DFT results

When Ta₅Co [No. 65] is calculated with HSE06 (remark: doubtful: it includes the strain energy of another functional's geometry), the ΔH_f is 0.11 eV per atom.
When InGa₄As₄Sb [No. 8] is calculated with PET-OMat-S (machine-learned potential), the ΔH_f is -0.26 eV per atom.
We ran r²SCAN on Pd6AuSn [P-6m2] and found that its ΔH_f is -0.29 eV per atom.
We ran PBEsol on Cs₂CuAuCl₆ [No. 139] and found that its ΔH_f is -1.18 eV per atom.
When Sn₄Ge₆SiC [No. 8] is calculated with optB86b-vdW (remark: doubtful: it includes the strain energy of another functional's geometry), the ΔH_f is 0.24 eV per atom.
When HfTi3Pd2 [P4mm] is calculated with TM (remark: doubtful: it includes the strain energy of another functional's geometry), the ΔH_f is -0.43 eV per atom.
When Pd₇Cu₄In [No. 2] is calculated with r2SCAN+SOC (remark: doubtful: it includes the strain energy of another functional's geometry), the ΔH_f is -0.20 eV per atom.
We ran HSE06+D3(BJ) on an ultrathin sheet of Mo₂ReS₅Te [No. 8] (1-layer slab) (remark: doubtful: it includes the strain energy of another functional's geometry) and found that its ΔH_f is -0.59 eV per atom.
We ran r²SCAN on Sr₄Zn₃HgO₈ [No. 166] and found that its ΔH_f is -2.11 eV per atom.
When Ba₂IrCuS₅O [No. 8] is calculated with r²SCAN (remark: doubtful: it includes the strain energy of another functional's geometry), the ΔH_f is -1.10 eV per atom.
We ran PBEsol on Cu₃AgCd₂Ge₂Te₈ [No. 5] and found that its ΔH_f is -0.12 eV per atom.
When ordered Al₀.₇₅Ga₀.₂₅Sb [No. 215] is calculated with PET-MAD-S 1.6 (machine-learned potential), the ΔH_f is -0.25 eV per atom.
When MnCuPt₈Pd₆ [No. 65] is calculated with r²SCAN (remark: doubtful: it includes the strain energy of another functional's geometry), the ΔH_f is -0.17 eV per atom.
We ran PET-OMAD-S (machine-learned potential) on Y₃Sc₃RhPb₂ [No. 189] and found that its ΔH_f is -0.60 eV per atom.
When Al₆PAs₃Sb₂ [No. 6] is calculated with PET-MAD-S 1.6 (machine-learned potential), the ΔH_f is -0.47 eV per atom.
When Ba2N2Cl [C2/c] is calculated with r²SCAN, the ΔH_f is -1.46 eV per atom.